Simulation summary

Calculations on a surface Zr atom (bonded to 6 O, and to O of the adsorbate; 1.5 Å below the adsorbate-free surface's top heavy atom) beside intact adsorbed BuPO3H2 on hydroxylated m-ZrO<sub>2</sub>(-111) slab with 4.5 bridge-bonded OH per nm² of surface (surface coverage 0.75 nm⁻²) with r²SCAN ΔSCF on r²SCAN+rVV10 geometries (remark: its lab check passed, but had no case like this; its calibration, in a metal, may not carry over; at best metastable, as a reacted form is lower; less sure for a transition metal in a compound) yield a Zr 3d5/2 BE (vs. E<sub>vac</sub> of the adsorbate-free surface, one-point calibration to experiment) of 185.99 eV.
Calculations on a Zr atom (in C4H13N2OZr; bonded to O and 2 N, and to 2 O of the surface) of the adsorbed product of the step O-Zr(NMe2)3* + H2O → O-Zr(NMe2)2(OH)* + HNMe2 (earlier: Zr(NMe2)4 binds at O-H and loses NMe2 as HNMe2) on hydroxylated (-111) face of monoclinic-phase HfO<sub>2</sub> bearing 2.3 terminal and 2.3 bridging OH groups per square nanometer (surface coverage 0.76 nm⁻²) with HSE06 ΔSCF on r²SCAN+rVV10 geometries (remark: its lab check passed, but had no case like this; its calibration, in a metal, may not carry over; the product may have lower forms; less sure for a transition metal in a compound) yield a Zr 3d5/2 BE (vs. E<sub>vac</sub> of the adsorbate-free surface, one-point calibration to experiment) of 186.20 eV.